Computed values

InGaTe(105) slab in I4₁md by DFT-r2SCAN → surface energy 0.37 J/m²
Mg₃Bi₂(111) slab in Ia-3 by DFT-r2SCAN → surface energy 0.36 J/m²
TbNi₃Cu₂(30-31) slab in P6/mmm, no spin by DFT-r2SCAN → surface energy 1.93 J/m²
Sc₂OsCd(100) slab in Fm-3m by DFT-r2SCAN → surface energy 1.40 J/m²
Bi₄Sb₃Te(10-1) slab in Pm by RPBE → surface energy 0.15 J/m²
Y₇V₈AsO₃₂(001) slab in I-4 by DFT-r2SCAN → surface energy 0.62 J/m²
SbS in P21/c, (10-2) surface by r2SCAN+rVV10 → surface energy 0.20 J/m²
KTl₃Se₂(201) slab in C2/m by DFT-r2SCAN → surface energy 0.11 J/m²
SrPd₂Ga₂(102) slab in P4/nmm by DFT-r2SCAN → surface energy 1.00 J/m²
Cu₃Ir₃S₈(0001) slab in R-3m by DFT-r2SCAN → surface energy 0.58 J/m²
Ti3P-type Ta₃Si(001) slab by DFT-PBEsol → surface energy 2.93 J/m²
AgCuInAlTe₄(110) slab in I-4 by r2SCAN+rVV10 → surface energy 0.68 J/m²